DFT results

cubic GaN(110) deposited on LiZnP(110) was studied in r²SCAN+rVV10, where its work of separation (WoS) equals 1.10 J m-2, its shortest interatomic distance across the interface equals 1.96 Å and its potential step due to the interface dipole equals 0.50 eV.

I41/amd YSi2(001) on P4/nmm TmOI(001) was studied in r²SCAN+rVV10 (remark: this method failed a lab check: work of separation), where its work of separation (WoS) equals 0.34 J m-2.